Compound, Space group, Case, Method, Remark, Result, expt.
WMoN₂, No. 166, -, LDA (VWN), -, mean density of states in a window of roughly ±0.2 eV centred on EF 0.750 states/eV per atom; avg. Fermi velocity vF 4.979 10⁵ m/s, -
Rb3MnCl5, I4/mcm, -, r²SCAN, doubtful, electron effective mass m* 6.15 m₀, -
Sn₅Ge₃O₈, No. 107, on the lattice of Pb5Ge3O8, DFT-LDA, -, harmonic mean of the directional hole effective masses 1.205 m₀, -
Ca₃Sc₂O₆, No. 139, -, r²SCAN, -, formation energy from the elements -3.37 eV per atom, -
HfTi₂CrC₄, No. 12, -, HSE, -, mean density of states in a window of roughly ±0.2 eV centred on EF 0.188 states/eV per atom; DOS spin polarization near EF 51.87 %; highest spin moment of any atom 2.306 Bohr magnetons, -
Pd7Ni3, C2/m, -, r²SCAN, -, lattice parameter along the a axis 13.71 Å; lattice constant b 3.861 Å; density 11.04 g/cm³; ⟨dNN⟩ 2.614 Å; interaxial angle β in the conventional cell 102.4 °, -
BaZrO₃ (barium zirconate), No. 140, +4.5% shear strain between [100] and [001], evGW@r2SCAN, -, calculated energy band gap 5.34 eV, "unstrained BaZrO3 (cubic perovskite, Pm-3m): band gap 5.3 eV"
La2Hf2O5Se2, I4/mmm, -, revTPSS, doubtful: it includes the strain energy of another functional's geometry, formation energy from the elements -3.15 eV per atom, -